DFT results

Task: estimate the HSE06 on r2SCAN+rVV10 geometries result for an isolated slab with 2 metal-atom layers built from bulk P21/c ZrO2 in the (001) orientation (O → 2 F substitution, 2 per 27 Å² on each side) (remark: not checked against measurements; the k-mesh can miss a band edge).
Answer: bulk-referenced electron affinity (average of the two surfaces) 5.34 eV